At the DFT-PBEsol level, randomly placed P atoms on Al sites in RuAl in Pm-3m (11.8 per 100 lattice sites, or 24% of the Al sites) shows a typical distance from P to the nearest P of 3.14 Å, a typical distance from P to the nearest Al of 2.90 Å, a typical distance from P to the nearest Ru of 2.38 Å, a typical distance from Al to the nearest Al of 2.88 Å, a typical distance from Al to the nearest Ru of 2.52 Å and a typical distance from Ru to the nearest Ru of 2.85 Å.